Simulation summary

Mo6PtNi [P4/mmm], substitutional vanadium on the molybdenum site (next to 8 Mo and 4 Ni), site fraction 1/24 by HSE03 → density of states within about 0.4 eV of the Fermi level 0.767 states/eV per atom
MgZrRhZn [F-43m] by HSE06 → density of states within about 0.2 eV of the Fermi level 0.518 states/eV per atom, mean Fermi velocity 5.409 10⁵ m/s
Ir2ZnGa [Cmmm] by r²SCAN+SOC → density of states within about 0.4 eV of the Fermi level 0.282 states/eV per atom
AuCu5Sn6 (11-20) [R-3], t_film = 3.6 Å by r²SCAN+D3(BJ)-ATM+SOC → computed band gap 0.00 eV
Ba5SrTi4O14 [Amm2] by evGW0@PBEsol → computed band gap 4.20 eV
Al5GaAsP5 [R3] by PBEsol → onset of strong absorption (10 per μm) 2.954 eV, reflectance at 589 nm 31.19 %, refractive index at 589 nm 3.530, extinction coefficient at 589 nm 0.007, refractive index at 193 nm 1.215, extinction coefficient at 193 nm 2.716
Fe5Co3PdNi [P4mm] by r²SCAN (remark: doubtful: it relaxed to a cell whose proportions differ from the given one's by over 8%) → energy of formation -0.13 eV/atom
ZrIrSi [Pnma] by r²SCAN+rVV10 → energy of formation -1.21 eV/atom
Ti3Pd5 [P4/mmm], In_Ti (next to 9 Pd and 5 Ti), x_In = 16.7% by r²SCAN → density of states within about 0.4 eV of the Fermi level 0.623 states/eV per atom
Ca2Cd2P3 [C2/m] by PBEsol → hole mass (harmonic mean over directions) 0.316 m_e
Hf3NbN4 (11-20) [R-3m], t_film = 7.9 Å by r²SCAN+rVV10 → work function 3.76 eV
Bi2PoSe2 [R3m], sheet, 2L by r²SCAN+D3(BJ) → cleavage energy 0.47 J/m2